Calculated properties

1. Fe4Pd4Ni (I4/mmm): MACE-MPA-0 (machine-learned potential) K0 161 GPa